DFT results

formula  symmetry  theory  enthalpy of formation [eV/atom]
K4 Se1 Te1  R-3m  mBEEF  -1.23